Relaxed structures from a DFT study of N on S's site at the perfect screw dislocation in ZnS (F-43m)

They can include metastable forms and reference structures, such as a clean host or a free molecule. Learned potentials proposed many of the starting structures, and made any amorphous part.

The defect in the dipole's cell (NS287Zn288, charge -1), relaxed in r2SCAN:
576
Lattice="20.1315 -18.6379 1.9058 19.5898 18.6379 -1.9058 0 0 15.2456" pbc="T T T"
Zn 13.949 9.624 -0.772
S 13.942 11.968 -0.801
Zn 27.177 9.733 -0.721
Zn 24.98 6.622 -0.59
S 18.354 8.912 -0.564
S 24.972 8.96 -0.58
S 22.778 5.839 -0.504
Zn 18.361 6.578 -0.527
Zn 20.553 9.704 -0.514
Zn 16.107 12.844 -0.48
S 20.536 12.035 -0.422
Zn 22.732 12.827 -0.436
S 22.682 15.156 -0.216
Zn 18.146 15.905 -0.139
Zn 31.42 -1.944 0.215
S 1.889 -0.392 0.153
Zn 37.125 0.343 0.236
Zn 4.064 0.415 0.209
Zn 25.173 -2.69 0.281
S 34.933 -0.426 0.334
Zn 11.917 -2.748 0.4
S 8.477 -0.355 0.403
S 4.039 2.739 0.44
Zn 29.579 -5.747 0.62
Zn 6.225 3.526 0.613
Zn 32.684 3.439 0.684
S 6.224 5.853 0.659
S 32.706 5.792 0.809
Zn 8.43 6.595 0.875
Zn 10.586 9.703 0.902
S 30.576 2.513 1.024
Zn 9.784 -5.767 1.134
S 10.662 2.675 1.063
S 12.853 5.782 1.105
Zn 28.288 6.616 1.096
Zn 10.642 0.347 1.161
S 15.047 8.893 1.176
S 28.28 8.955 1.164
S 7.582 -6.564 1.315
Zn 12.871 3.443 1.266
S 26.082 5.856 1.306
Zn 15.056 6.556 1.261
Zn 17.245 9.689 1.33
Zn 23.864 9.729 1.338
S 9.802 -3.433 1.362
Zn 30.862 -0.04 1.424
S 17.292 2.679 1.45
Zn 26.103 3.516 1.429
S 19.472 5.814 1.387
Zn 21.671 6.604 1.399
S 21.664 8.94 1.386
S 17.229 12.023 1.395
S 23.853 12.064 1.449
S 23.901 2.738 1.535
Zn 19.488 3.48 1.516
Zn 19.428 12.813 1.49
Zn 5.279 -2.675 1.632
S 15.135 -0.458 1.572
S 36.049 -3.484 1.721
Zn 17.325 0.348 1.667
S 19.358 15.135 1.702
Zn 21.549 15.934 1.711
S 21.755 -0.385 1.78
Zn 23.955 0.406 1.792
S 28.418 -0.328 1.869
S 19.658 -3.51 2.058
Zn 15.254 -2.765 2.073
Zn 21.849 -2.707 2.081
S 5.18 -0.366 2.094
S 38.311 -0.404 2.094
Zn 0.772 0.387 2.071
S 26.298 -3.46 2.22
Zn 19.751 -15.161 2.324
S 17.508 -6.633 2.345
S 24.118 -6.579 2.347
Zn 19.7 -5.836 2.283
S 13.08 -3.557 2.31
Zn 28.525 -2.625 2.27
Zn 7.346 0.443 2.309
S 17.564 -15.952 2.382
S 19.746 -12.825 2.433
Zn 21.938 -12.031 2.44
S 21.934 -9.7 2.421
Zn 17.515 -8.963 2.448
Zn 26.319 -5.777 2.445
Zn 33.855 0.501 2.368
Zn 15.318 -12.082 2.545
Zn 24.13 -8.905 2.481
S 7.344 2.761 2.53
S 15.319 -9.745 2.586
Zn 13.098 -5.873 2.555
S 33.873 2.811 2.561
S 28.535 -9.71 2.658
S 30.682 -6.575 2.656
Zn 31.596 6.588 2.74
S 9.545 5.811 2.81
S 11.731 8.923 2.839
Zn 10.894 -8.918 2.88
Zn 9.546 3.476 2.923
Zn 29.43 3.45 2.858
S 10.893 -6.579 2.994
Zn 32.901 -6.378 3.001
N 32.16 -0.274 3.022
S 29.403 5.81 2.956
Zn 11.748 6.582 2.979
S 13.921 12.027 3.04
S 32.515 -1.997 3.135
Zn 13.943 9.662 3.072
Zn 27.177 9.739 3.095
S 11.813 -0.522 3.215
S 13.977 2.65 3.203
S 16.167 5.779 3.181
Zn 24.976 6.631 3.216
S 18.355 8.916 3.238
S 24.971 8.968 3.233
Zn 6.465 -5.793 3.252
S 27.219 2.75 3.315
Zn 16.175 3.444 3.33
S 22.775 5.845 3.308
Zn 18.363 6.581 3.281
Zn 20.555 9.706 3.293
Zn 16.129 12.881 3.263
Zn 8.587 -2.627 3.418
Zn 13.99 0.308 3.428
S 20.595 2.718 3.439
Zn 22.793 3.509 3.427
S 20.54 12.037 3.384
Zn 22.735 12.83 3.373
S 16.009 15.197 3.434
S 6.417 -3.454 3.488
Zn 34.874 -2.374 3.565
S 18.444 -0.417 3.605
S 22.688 15.16 3.583
Zn 18.223 15.93 3.611
S 25.032 -0.363 3.726
Zn 20.635 0.387 3.655
Zn 27.247 0.401 3.709
Zn 18.548 -2.736 3.941
S 16.365 -3.54 3.997
S 22.961 -3.478 4.012
S 1.9 -0.384 3.952
Zn 4.075 0.422 4.014
Zn 25.163 -2.676 4.074
Zn 37.33 0.465 4.055
S 20.879 -15.919 4.214
S 20.813 -6.597 4.201
Zn 16.401 -5.864 4.247
Zn 23.009 -5.801 4.231
Zn 11.917 -2.747 4.211
S 8.48 -0.353 4.211
S 35.153 -0.169 4.197
Zn 16.49 -15.135 4.313
Zn 23.064 -15.123 4.255
S 23.057 -12.792 4.346
Zn 18.651 -12.037 4.345
Zn 20.832 -8.924 4.319
S 29.657 -3.439 4.326
S 4.044 2.746 4.252
S 16.456 -12.802 4.436
S 18.637 -9.708 4.352
S 25.245 -9.677 4.403
S 14.21 -6.644 4.45
S 27.439 -6.571 4.381
Zn 6.23 3.532 4.424
Zn 25.251 -12.006 4.456
Zn 14.21 -8.973 4.505
Zn 27.445 -8.897 4.544
Zn 31.179 0.58 4.466
Zn 32.76 3.554 4.514
S 6.229 5.859 4.471
Zn 29.626 -5.737 4.577
S 32.724 5.871 4.637
Zn 8.434 6.604 4.687
Zn 10.622 9.704 4.729
S 12.002 -9.708 4.755
S 30.565 2.76 4.754
Zn 9.785 -5.765 4.946
S 10.664 2.676 4.873
S 12.854 5.78 4.912
Zn 28.294 6.601 4.884
Zn 10.644 0.348 4.971
S 15.056 8.885 4.975
S 28.283 8.946 4.971
S 7.582 -6.558 5.13
Zn 12.873 3.442 5.076
S 26.08 5.869 5.113
Zn 15.058 6.55 5.065
Zn 17.246 9.705 5.127
S 9.801 -3.431 5.174
Zn 31.704 -2.483 5.247
Zn 26.099 3.533 5.2
S 19.47 5.818 5.199
Zn 21.669 6.61 5.211
S 21.659 8.945 5.199
Zn 23.86 9.733 5.152
S 17.218 12.039 5.169
S 17.29 2.682 5.26
S 23.895 2.748 5.341
Zn 19.485 3.484 5.328
S 23.847 12.068 5.264
Zn 19.42 12.814 5.293
Zn 5.285 -2.672 5.44
S 15.132 -0.458 5.383
Zn 17.321 0.351 5.479
S 19.378 15.138 5.488
Zn 21.566 15.932 5.516
S 21.731 -0.382 5.591
S 28.397 -0.31 5.582
Zn 23.921 0.416 5.59
S 19.656 -3.506 5.869
Zn 15.251 -2.764 5.884
Zn 21.847 -2.704 5.887
S 5.185 -0.364 5.902
S 38.388 -0.397 5.914
Zn 0.832 0.404 5.896
S 26.267 -3.463 6.023
Zn 19.81 -15.105 6.141
Zn 19.704 -5.83 6.094
S 13.078 -3.557 6.122
Zn 28.434 -2.573 6.076
Zn 7.351 0.443 6.119
Zn 33.891 0.381 6.135
S 17.626 -15.857 6.2
S 19.772 -12.782 6.246
S 21.946 -9.682 6.233
S 17.512 -6.622 6.158
S 24.123 -6.572 6.158
Zn 21.964 -12.008 6.253
Zn 17.528 -8.95 6.262
Zn 24.142 -8.897 6.294
Zn 26.326 -5.781 6.257
S 7.345 2.76 6.341
Zn 15.347 -12.046 6.363
S 15.329 -9.718 6.402
Zn 13.097 -5.873 6.368
S 31.692 -0.405 6.41
S 33.851 2.726 6.383
S 28.554 -9.703 6.472
S 30.743 -6.608 6.489
S 9.543 5.804 6.621
Zn 31.594 6.598 6.578
Zn 10.894 -8.919 6.693
Zn 9.546 3.471 6.734
Zn 29.39 3.463 6.719
S 11.735 8.895 6.657
S 10.893 -6.58 6.807
S 29.397 5.816 6.767
Zn 11.747 6.565 6.794
S 13.954 11.954 6.832
Zn 32.922 -5.856 6.866
S 32.967 -3.554 6.938
Zn 13.942 9.639 6.869
Zn 27.178 9.734 6.902
S 11.811 -0.523 7.027
S 13.977 2.649 7.015
S 16.165 5.78 6.992
Zn 24.977 6.633 7.028
S 18.345 8.924 7.046
S 24.97 8.97 7.046
Zn 6.461 -5.792 7.066
S 27.186 2.759 7.107
Zn 16.176 3.444 7.143
S 22.775 5.85 7.12
Zn 18.359 6.587 7.091
Zn 20.546 9.71 7.107
Zn 16.13 12.781 7.105
Zn 8.583 -2.628 7.232
Zn 13.989 0.307 7.242
Zn 22.791 3.515 7.235
S 20.524 12.043 7.197
Zn 22.724 12.829 7.189
S 6.412 -3.453 7.303
Zn 35.128 -2.737 7.341
S 20.593 2.721 7.252
S 16.128 15.093 7.316
S 18.438 -0.416 7.419
Zn 27.19 0.409 7.371
S 22.679 15.159 7.405
Zn 18.296 15.903 7.435
S 25.003 -0.365 7.521
Zn 20.626 0.391 7.472
S 16.36 -3.54 7.809
S 22.952 -3.48 7.822
Zn 18.541 -2.735 7.75
S 1.929 -0.388 7.775
Zn 4.096 0.423 7.832
Zn 37.247 0.37 7.831
Zn 25.149 -2.678 7.882
S 35.097 -0.457 7.899
S 20.897 -15.907 8.032
S 20.81 -6.6 8.012
Zn 23.006 -5.804 8.04
Zn 11.915 -2.748 8.023
S 8.475 -0.355 8.026
Zn 16.464 -15.16 8.131
Zn 23.079 -15.114 8.074
Zn 20.829 -8.928 8.132
Zn 16.399 -5.864 8.06
S 29.654 -3.443 8.081
S 4.05 2.746 8.068
S 23.063 -12.785 8.162
Zn 18.644 -12.047 8.161
S 18.634 -9.716 8.166
S 25.25 -9.673 8.216
S 27.442 -6.571 8.193
Zn 6.235 3.531 8.238
S 16.448 -12.824 8.253
Zn 25.257 -12.001 8.271
Zn 14.21 -8.971 8.323
S 14.207 -6.643 8.264
Zn 29.639 -5.752 8.347
Zn 32.725 3.462 8.33
S 6.229 5.856 8.284
Zn 27.453 -8.898 8.352
Zn 30.496 0.4 8.425
S 32.709 5.804 8.45
Zn 8.435 6.599 8.498
Zn 10.621 9.698 8.532
S 12 -9.702 8.576
S 30.511 2.718 8.593
S 10.662 2.671 8.685
S 12.853 5.768 8.727
Zn 28.292 6.603 8.701
Zn 9.783 -5.767 8.758
Zn 31.842 -2.716 8.818
Zn 10.64 0.344 8.784
S 15.05 8.872 8.795
S 28.281 8.945 8.784
S 7.58 -6.562 8.941
Zn 12.871 3.434 8.889
S 26.081 5.865 8.926
Zn 15.055 6.544 8.881
S 9.799 -3.433 8.987
Zn 26.087 3.531 9.01
S 19.468 5.821 9.01
Zn 21.669 6.609 9.026
S 21.656 8.946 9.011
Zn 17.24 9.681 8.956
Zn 23.858 9.729 8.966
S 17.222 12.008 9.027
S 17.293 2.681 9.074
Zn 19.488 3.485 9.144
S 23.842 12.065 9.077
Zn 19.413 12.806 9.12
S 15.134 -0.457 9.199
S 23.891 2.747 9.153
Zn 5.277 -2.677 9.258
S 28.35 -0.331 9.294
Zn 17.324 0.35 9.298
S 19.376 15.129 9.347
Zn 21.56 15.929 9.347
S 21.732 -0.384 9.403
Zn 23.92 0.419 9.402
S 19.643 -3.512 9.678
Zn 15.252 -2.764 9.699
Zn 21.828 -2.707 9.692
S 5.18 -0.369 9.728
S 38.379 -0.418 9.695
Zn 0.819 0.395 9.696
S 26.284 -3.453 9.819
Zn 33.88 0.247 9.826
Zn 19.766 -15.15 9.949
Zn 19.695 -5.838 9.904
S 13.078 -3.557 9.935
Zn 28.489 -2.624 9.871
S 31.811 -0.68 9.869
Zn 7.346 0.438 9.937
S 17.579 -15.943 10.007
S 21.938 -9.696 10.044
S 17.504 -6.635 9.97
S 24.119 -6.575 9.966
S 19.752 -12.818 10.058
Zn 21.944 -12.026 10.064
Zn 17.516 -8.964 10.074
Zn 24.135 -8.903 10.103
Zn 26.32 -5.779 10.06
Zn 15.323 -12.078 10.176
S 15.319 -9.744 10.214
Zn 13.096 -5.873 10.182
S 33.831 2.617 10.173
S 7.342 2.755 10.155
S 28.552 -9.71 10.283
S 30.754 -6.618 10.283
S 9.541 5.798 10.434
Zn 31.599 6.58 10.384
Zn 10.892 -8.917 10.511
Zn 9.544 3.466 10.546
Zn 29.378 3.478 10.538
S 11.732 8.886 10.467
S 10.892 -6.58 10.621
S 29.394 5.82 10.589
Zn 11.745 6.559 10.604
Zn 32.982 -5.962 10.651
S 33.049 -3.68 10.677
Zn 13.938 9.632 10.688
Zn 27.179 9.725 10.718
S 13.938 11.944 10.695
S 11.809 -0.524 10.84
S 13.975 2.647 10.83
S 16.165 5.772 10.806
Zn 24.982 6.622 10.847
Zn 6.457 -5.798 10.879
S 27.187 2.759 10.922
S 22.778 5.843 10.934
Zn 18.359 6.581 10.908
S 18.348 8.916 10.872
S 24.971 8.96 10.857
Zn 20.546 9.707 10.923
Zn 16.107 12.786 10.938
Zn 8.577 -2.631 11.047
Zn 16.175 3.439 10.955
S 20.524 12.039 11.022
Zn 22.721 12.828 11.004
S 6.406 -3.459 11.119
Zn 13.987 0.305 11.055
S 20.601 2.717 11.067
Zn 22.801 3.507 11.06
Zn 35.144 -2.777 11.167
S 18.451 -0.416 11.236
Zn 27.217 0.435 11.174
S 16.071 15.097 11.197
S 22.67 15.156 11.233
S 25.034 -0.366 11.317
Zn 20.644 0.386 11.297
Zn 18.242 15.903 11.276
S 16.364 -3.543 11.623
S 22.932 -3.487 11.62
Zn 18.547 -2.737 11.569
S 35.127 -0.473 11.644
S 1.892 -0.389 11.598
Zn 4.066 0.416 11.649
Zn 37.266 0.352 11.622
Zn 25.121 -2.688 11.662
S 20.882 -15.918 11.84
S 20.8 -6.611 11.822
Zn 22.994 -5.813 11.848
Zn 11.914 -2.749 11.835
S 8.475 -0.358 11.841
Zn 16.426 -15.21 11.938
Zn 23.066 -15.122 11.881
Zn 20.816 -8.941 11.941
Zn 16.399 -5.868 11.873
S 29.621 -3.458 11.868
S 4.038 2.739 11.878
S 23.053 -12.794 11.972
Zn 18.623 -12.072 11.97
S 18.622 -9.736 11.975
S 25.239 -9.682 12.026
S 27.423 -6.582 11.996
Zn 6.224 3.524 12.048
S 16.43 -12.866 12.059
Zn 25.247 -12.01 12.08
Zn 14.207 -8.98 12.134
S 14.207 -6.651 12.075
Zn 29.62 -5.776 12.118
Zn 32.742 3.419 12.119
S 6.221 5.849 12.094
Zn 27.443 -8.909 12.158
S 32.707 5.773 12.252
Zn 8.427 6.591 12.307
Zn 10.611 9.686 12.333
S 12 -9.718 12.385
Zn 31.864 -2.873 12.447
S 10.661 2.671 12.498
S 30.492 2.768 12.454
S 12.851 5.773 12.543
Zn 28.297 6.585 12.536
Zn 9.781 -5.769 12.57
Zn 10.639 0.343 12.597
S 15.061 8.86 12.605
S 28.282 8.933 12.6
Zn 12.869 3.437 12.702
S 26.087 5.846 12.744
Zn 15.059 6.532 12.695
S 7.58 -6.569 12.752
S 9.799 -3.435 12.798
Zn 30.273 0.541 12.775
S 19.47 5.815 12.823
Zn 21.67 6.605 12.836
S 21.66 8.94 12.822
Zn 17.244 9.691 12.775
Zn 23.861 9.726 12.775
S 17.291 2.68 12.887
Zn 26.115 3.509 12.865
S 17.211 12.022 12.861
S 23.849 12.062 12.885
Zn 19.405 12.812 12.938
S 15.134 -0.459 13.009
S 23.912 2.733 12.973
Zn 19.487 3.48 12.954
Zn 5.269 -2.679 13.074
Zn 17.323 0.349 13.108
S 31.989 -0.73 13.224
S 21.774 -0.385 13.221
S 28.24 -0.372 13.168
Zn 23.982 0.403 13.239
S 19.33 15.133 13.187
Zn 21.526 15.924 13.169
S 19.66 -3.512 13.494
Zn 15.252 -2.766 13.51
Zn 21.852 -2.709 13.518
S 5.175 -0.37 13.535
S 38.306 -0.417 13.55
Zn 0.761 0.383 13.524
S 26.198 -3.482 13.603
Zn 33.985 0.305 13.591
Zn 19.698 -5.839 13.718
S 13.078 -3.559 13.745
Zn 28.39 -2.712 13.666
Zn 7.342 0.439 13.747
S 17.573 -15.957 13.812
Zn 19.754 -15.157 13.758
S 17.507 -6.64 13.781
S 24.097 -6.591 13.776
S 19.742 -12.826 13.868
Zn 21.934 -12.036 13.874
S 21.925 -9.706 13.854
Zn 17.514 -8.972 13.884
Zn 24.12 -8.916 13.913
Zn 26.296 -5.802 13.868
Zn 15.317 -12.093 13.981
S 15.318 -9.756 14.023
Zn 13.095 -5.876 13.991
S 33.841 2.634 13.983
S 7.341 2.756 13.965
S 28.542 -9.718 14.092
S 30.717 -6.634 14.071
S 9.541 5.804 14.245
Zn 31.599 6.579 14.184
Zn 10.89 -8.922 14.318
S 11.727 8.91 14.285
S 10.891 -6.584 14.43
Zn 32.892 -5.872 14.438
Zn 9.543 3.47 14.357
S 29.402 5.807 14.428
Zn 11.743 6.573 14.417
S 32.885 -3.598 14.538
Zn 29.43 3.46 14.49
S 13.975 2.649 14.641
S 16.165 5.777 14.624
Zn 6.461 -5.796 14.686
S 11.811 -0.523 14.651
S 27.219 2.735 14.772
Zn 16.174 3.442 14.769
S 6.413 -3.458 14.926
Zn 8.583 -2.628 14.854
Zn 13.988 0.307 14.864
S 20.6 2.714 14.874
Zn 22.801 3.504 14.866
Zn 34.984 -2.741 15.01
S 18.453 -0.418 15.041
Zn 20.647 0.384 15.095
S 25.089 -0.369 15.172
Zn 27.312 0.407 15.186
S 16.366 -3.544 15.432
Zn 18.549 -2.738 15.377
S 22.965 -3.482 15.45
S 20.807 -6.607 15.636
S 29.473 -3.471 15.594
S 20.868 -15.926 15.65
Zn 16.436 -15.198 15.745
Zn 23.053 -15.132 15.692
Zn 16.399 -5.868 15.682
Zn 23.003 -5.807 15.667
S 23.045 -12.802 15.781
Zn 18.626 -12.068 15.782
S 18.624 -9.733 15.788
S 25.227 -9.693 15.836
Zn 20.819 -8.938 15.755
S 27.399 -6.6 15.808
S 16.432 -12.858 15.87
Zn 25.239 -12.019 15.891
Zn 14.208 -8.98 15.94
S 14.208 -6.651 15.884
Zn 27.427 -8.92 15.964
S 12 -9.718 16.19
